First-principles data

Within DFT-r2SCAN, an O atom (bonded to 2 In and 1 Ga; 3.91 Å from the defect) at an O vacancy (charge +2; the missing O was bonded to 2 In, 1 Ga and 1 Zn; nearest metals In at 2.4 Å, In at 2.5 Å, Zn at 2.5 Å, Ga at 2.9 Å and Ga at 3.4 Å) in a-InGaZnO4 model prepared by cooling at 3 K/ps (remark: not checked against measurements; a learned potential made the glass; without the cell's charged background, about 0.2 eV higher per unit of positive charge; with the core hole its sign may differ) is found to have an initial-state O 1s binding-energy shift (relative to its element's mean in the defect-free film) of 0.07 eV and an initial-state O 1s binding-energy shift (relative to the same atom without the defect) of 0.26 eV.